Ni3 Si1 W2 (P6₃/mmc), (0001)-oriented surface, slab: large by r2SCAN -> adsorption energy of H by r2SCAN -0.72 eV, adsorption energy of N by r2SCAN -1.09 eV, adsorption energy of H less that of N by r2SCAN 0.37 eV
Cu3 Ga1 (Pmmn), (001)-oriented surface by r2SCAN -> adsorption energy of H by r2SCAN -0.26 eV, adsorption energy of S by r2SCAN -1.06 eV, adsorption energy of H less that of S by r2SCAN 0.80 eV
Ge3 In4 Ni7 (P6/m), (0001)-oriented surface, slab: large by r2SCAN -> adsorption energy of H by r2SCAN -0.76 eV, adsorption energy of S by r2SCAN -1.50 eV, adsorption energy of H less that of S by r2SCAN 0.74 eV
O1 Ti2 Zn1 (Cmcm), (150)-oriented surface by r2SCAN -> adsorption energy of H by r2SCAN -0.84 eV, adsorption energy of OH by r2SCAN -1.90 eV, adsorption energy of H less that of OH by r2SCAN 1.07 eV
Cu3 Ga2 In1 Ni6 (P3̄m1), (0001)-oriented surface, slab: large by r2SCAN -> adsorption energy of H by r2SCAN -0.33 eV
Cd1 Ga4 Pt4 Si3 (R3m), (0001)-oriented surface, slab: large by r2SCAN -> adsorption energy of H by r2SCAN -0.18 eV, adsorption energy of CO by r2SCAN -0.52 eV, adsorption energy of H less that of CO by r2SCAN 0.34 eV
Ca3LaFe8As8 (P4/mmm), (001) surface, slab: large by r2SCAN -> adsorption energy of H by r2SCAN 0.30 eV, adsorption energy of CO by r2SCAN -0.60 eV, adsorption energy of H less that of CO by r2SCAN 0.90 eV
Al1 Br3 Y3 (Pm3̄m), (100)-oriented surface by r2SCAN -> adsorption energy of H by r2SCAN -0.32 eV
Ge1 Hf1 (P2₁3), (100)-oriented surface by r2SCAN -> adsorption energy of H by r2SCAN -0.18 eV
Ti4Ni5Sb5 (I-4), (110) surface, slab: large by r2SCAN -> adsorption energy of H by r2SCAN -0.91 eV, adsorption energy of N by r2SCAN -1.93 eV, adsorption energy of H less that of N by r2SCAN 1.03 eV
NiAs-type CuSn, (112̄2)-oriented surface, slab: large by r2SCAN -> adsorption energy of H by r2SCAN 0.09 eV
Hf1 Pt1 Si1 (Pnma), (210)-oriented surface, slab: large by r2SCAN -> adsorption energy of H by r2SCAN -0.47 eV
Cu2 Ni1 Zn2 (I4/mmm), (105)-oriented surface, slab: large by r2SCAN -> adsorption energy of H by r2SCAN -0.58 eV, adsorption energy of CH3 by r2SCAN 0.68 eV, adsorption energy of H less that of CH3 by r2SCAN -1.26 eV
Fe1 Pd3 Tl1 (Cmmm), (010)-oriented surface, slab: large by r2SCAN -> adsorption energy of H by r2SCAN 0.27 eV, adsorption energy of O by r2SCAN 2.06 eV, adsorption energy of H less that of O by r2SCAN -1.79 eV
NbGa3 (I4/mmm), (112) surface, slab: large by r2SCAN -> adsorption energy of H by r2SCAN -0.35 eV, adsorption energy of N by r2SCAN -0.66 eV, adsorption energy of H less that of N by r2SCAN 0.31 eV
Pd4AsSe7 (P21), (010) surface, slab: large by r2SCAN -> adsorption energy of H by r2SCAN -0.23 eV, adsorption energy of S by r2SCAN 0.30 eV, adsorption energy of H less that of S by r2SCAN -0.54 eV
Al1 Au4 Cr1 (Pmmm), (110)-oriented surface, slab: large by r2SCAN -> adsorption energy of H by r2SCAN -0.08 eV, adsorption energy of CO by r2SCAN -1.05 eV, adsorption energy of H less that of CO by r2SCAN 0.96 eV
Al3 Co1 Ni4 (Cmmm), (221)-oriented surface, slab: large by r2SCAN -> adsorption energy of H by r2SCAN -0.82 eV
Ga1 Ni2 Zn1 (P2₁) by r2SCAN -> adsorption energy of H by r2SCAN -0.42 eV, adsorption energy of CH3 by r2SCAN 0.64 eV, adsorption energy of H less that of CH3 by r2SCAN -1.06 eV
Ge6 Ni6 Y1 (P6/mmm), slab: large by r2SCAN -> adsorption energy of H by r2SCAN -0.25 eV, adsorption energy of S by r2SCAN -1.71 eV, adsorption energy of H less that of S by r2SCAN 1.46 eV
Cd2 Cu3 Ge1 (P4₁32), (100)-oriented surface, slab: large by r2SCAN -> adsorption energy of H by r2SCAN -0.29 eV
Al3 Au1 Hg1 Ni1 Pd3 (Amm2), (001)-oriented surface, slab: large by r2SCAN -> adsorption energy of H by r2SCAN 0.27 eV, adsorption energy of O by r2SCAN 2.32 eV, adsorption energy of H less that of O by r2SCAN -2.04 eV
Ga1 Pt2 Si1 Y1 (P4/nmm), (112)-oriented surface by r2SCAN -> adsorption energy of H by r2SCAN -0.34 eV, adsorption energy of CO by r2SCAN -1.28 eV, adsorption energy of H less that of CO by r2SCAN 0.94 eV
Ag2 S1 Te2 (C2/m), (001)-oriented surface by r2SCAN -> adsorption energy of H by r2SCAN -0.01 eV, adsorption energy of CO by r2SCAN -0.20 eV, adsorption energy of H less that of CO by r2SCAN 0.19 eV
In1 Pt1 (C2/m), (100)-oriented surface by r2SCAN -> adsorption energy of H by r2SCAN -0.56 eV, adsorption energy of S by r2SCAN -0.70 eV, adsorption energy of H less that of S by r2SCAN 0.14 eV
NiPt3 (P-1), (001) surface, slab: large by r2SCAN -> adsorption energy of H by r2SCAN -0.36 eV, adsorption energy of S by r2SCAN -1.10 eV, adsorption energy of H less that of S by r2SCAN 0.74 eV
Fe3Se4 (Fd-3m), (111) surface, slab: large by r2SCAN -> adsorption energy of H by r2SCAN 0.74 eV
Au4 Mn5 Rh4 Si1 (Cmmm), (100)-oriented surface, slab: large by r2SCAN -> adsorption energy of H by r2SCAN 0.19 eV, adsorption energy of O by r2SCAN 2.42 eV, adsorption energy of H less that of O by r2SCAN -2.23 eV
Al7 Ta4 Th2 (R3̄m), (0001)-oriented surface, slab: large by r2SCAN -> adsorption energy of H by r2SCAN -0.39 eV
FeB (R-3m), (10-11) surface, slab: large by r2SCAN -> adsorption energy of H by r2SCAN -0.48 eV
Mo2 N4 Pt2 Ti3 (P3̄m1), (0001)-oriented surface, slab: large by r2SCAN -> adsorption energy of H by r2SCAN -0.18 eV, adsorption energy of OH by r2SCAN 0.23 eV, adsorption energy of H less that of OH by r2SCAN -0.42 eV
Bi3 Cu1 Zr2 (P4̄m2), (001)-oriented surface, slab: large by r2SCAN -> adsorption energy of H by r2SCAN -0.46 eV, adsorption energy of Cl by r2SCAN -0.94 eV, adsorption energy of H less that of Cl by r2SCAN 0.48 eV